At the DFT (r2SCAN) level, T2-Al2MgC2(10-10) (outermost layer a half-occupied layer of Mg, subsurface AlC) shows an E_CBM − E_SS (lowest unoccupied surface state) of 0.75 eV and a mean in-plane tensile surface stress of 0.7 N/m.
At the DFT (r2SCAN) level, RuNa2O3(111) in #15 (outermost layer O, subsurface O and Na3Ru) shows an E_CBM − E_SS (lowest unoccupied surface state) of 0.23 eV and a mean in-plane tensile surface stress of 1.0 N/m.
According to DFT (r2SCAN), the (010) surface of ZnPdPt2O6 in Cmmm (ending in half a plane of ZnPd over 2 O) has an E_CBM − E_SS (lowest unoccupied surface state) of 0.85 eV and a mean in-plane tensile surface stress of -1.0 N/m.
According to r2SCAN+U, Mn4CaSi5O15(1-11) in #2 (outermost layer O, subsurface Mn (out of MnSiO2), O (out of MnO), Mn (out of MnO), SiO2 (out of MnSiO2), O and O) has an E_CBM − E_SS (lowest unoccupied surface state) of 0.29 eV and a mean in-plane tensile surface stress of 0.2 N/m.
At the r2SCAN+U level, the (110) surface of CrNbO4 (chromium orthoniobate) in #12 (outermost layer O, subsurface O and Cr) shows an E_CBM − E_SS (lowest unoccupied surface state) of 0.22 eV and a mean in-plane tensile surface stress of 1.4 N/m.
According to DFT (r2SCAN), the (1-11) surface of Zr3(AsO4)4(O2)2 in P-1 (ending in O (out of 3 O) over 2 O (out of 3 O) and O) has an E_CBM − E_SS (lowest unoccupied surface state) of 0.52 eV and a mean in-plane tensile surface stress of 1.3 N/m.
According to r2SCAN+U, the (100) surface of CaCo3(P2O7)2 in P21/c (ending in O (out of PO) over half a plane of Ca, P (out of PO) and O) has an E_CBM − E_SS (lowest unoccupied surface state) of 0.13 eV and a mean in-plane tensile surface stress of 0.0 N/m.
At the r2SCAN+U level, the (10-14) surface of La2CoMnO6 (lanthanum cobalt manganese oxide) in #148 (outermost layer O, subsurface O and La2CoMnO2) shows an E_CBM − E_SS (lowest unoccupied surface state) of 0.47 eV and a mean in-plane tensile surface stress of 1.3 N/m.
According to r2SCAN+rVV10, InSbS(010) in #8 (outermost layer InSbS, subsurface InSbS) has an E_CBM − E_SS (lowest unoccupied surface state) of 0.23 eV and a mean in-plane tensile surface stress of 0.5 N/m.
At the r2SCAN+U level, SrCaCoP2O8(001) in #2 (outermost layer Co, subsurface O) shows an E_CBM − E_SS (lowest unoccupied surface state) of 0.33 eV and a mean in-plane tensile surface stress of 1.3 N/m.
At the r2SCAN+rVV10 level, the (210) surface of Bi(TeO3)I in P21/c (ending in Bi over BiTeO2) shows an E_CBM − E_SS (lowest unoccupied surface state) of 0.14 eV and a mean in-plane tensile surface stress of 0.1 N/m.
According to DFT (r2SCAN), the (010) surface of Ca3SiN3F in C2/c (ending in 2 Ca over 2 N) has an E_CBM − E_SS (lowest unoccupied surface state) of 1.37 eV and a mean in-plane tensile surface stress of 1.3 N/m.